We ran r2SCAN+SOC on MnRh2Cd4 (P4/mmm) and found that its density of states within about 0.4 eV of the Fermi level is 0.452 states/eV per atom, its largest spin moment on one atom is 4.128 μB and its largest orbital moment on one atom, in size is 0.011 μB.
We ran HSEsol+SOC on HfZr<sub>3</sub>Pb<sub>2</sub>As<sub>2</sub> (P3m1) and found that its density of states within about 0.4 eV of the Fermi level is 0.594 states/eV per atom.
When Ba<sub>3</sub>FeSn<sub>2</sub>O<sub>9</sub> (P-3m1) (at 2.5 GPa) is calculated with MS1, the density of states within about 0.4 eV of the Fermi level is 0.091 states/eV per atom, the spin polarisation near the Fermi level is 98.39 % and the largest spin moment on one atom is 3.466 μB.
When La<sub>4</sub>AsS<sub>7</sub> (P-4m2) is calculated with r2SCAN+SOC, the density of states within about 0.4 eV of the Fermi level is 0.172 states/eV per atom.
We ran r²SCAN on WTi3O8 (Immm) (-2.4% biaxial strain in the (001) plane) (remark: doubtful: the average over energy may be far from the value at the Fermi level itself, and can even change the other way) and found that its density of states within about 0.4 eV of the Fermi level is 0.364 states/eV per atom.
When Sr3Ag2Zn2Sb4 (P-3m1) is calculated with SOGGA, the density of states within about 0.4 eV of the Fermi level is 0.115 states/eV per atom, the shear modulus (Hill average) is 20.66 GPa, the Young's modulus (Hill average) is 54.35 GPa, the elastic constant C11 is 104.6 GPa, the elastic constant C12 is 44.17 GPa and the elastic constant C13 is 28.55 GPa.
When LaFe4Al8 (I4/mmm) (at 5 GPa) is calculated with r²SCAN, the density of states within about 0.4 eV of the Fermi level is 0.494 states/eV per atom, the spin polarisation near the Fermi level is -41.17 %, the shear modulus (Hill average) is 92.05 GPa, the Young's modulus (Hill average) is 224.0 GPa, the elastic constant C11 is 303.2 GPa and the elastic constant C12 is 36.31 GPa.
When LaPdAl (Pnma) is calculated with HSE06, the density of states within about 0.4 eV of the Fermi level is 0.320 states/eV per atom.
When W3GaC2 (P63/mmc) (on the lattice of Ta3GaC2) is calculated with LDA, the density of states within about 0.4 eV of the Fermi level is 0.634 states/eV per atom.
When IrAlO4 (P-421m) is calculated with AM05, the density of states within about 0.4 eV of the Fermi level is 0.368 states/eV per atom.
When La4Y4SnGe3O2 (Amm2) is calculated with r²SCAN, the density of states within about 0.4 eV of the Fermi level is 0.746 states/eV per atom.
We ran r²SCAN on Co<sub>4</sub>MnVS<sub>8</sub> (R3m) and found that its density of states within about 0.4 eV of the Fermi level is 0.471 states/eV per atom, its spin polarisation near the Fermi level is -37.99 % and its largest spin moment on one atom is 2.918 μB.
When Al<sub>7</sub>P<sub>2</sub>As<sub>3</sub>Bi<sub>2</sub> (R3m) ((0001) plane strained biaxially by +1.6%, remaining dimensions unchanged) is calculated with PBEsol, the density of states within about 0.4 eV of the Fermi level is 0.086 states/eV per atom, the energy relative to the unstrained cell is 5.509 meV/atom and the mean in-plane stress, positive in tension is 2.224 GPa.
When La<sub>4</sub>CuO<sub>7</sub> (C2/m) (at 5 GPa) is calculated with vdW-DF3-opt2, the density of states within about 0.4 eV of the Fermi level is 0.061 states/eV per atom.
We ran r²SCAN on U<sub>4</sub>B<sub>3</sub>C<sub>5</sub> (Pmm2) and found that its density of states within about 0.4 eV of the Fermi level is 1.115 states/eV per atom.
We ran HSE06+D3(BJ) on C12H12Br4CuN2 (P-1) (remark: doubtful: a missing or small moment may come from starting with too little spin, or none) and found that its density of states within about 0.4 eV of the Fermi level is 0.071 states/eV per atom.